DFT results

r²SCAN run on Ni3W in Pmmn finished: volume = 12 Å³/atom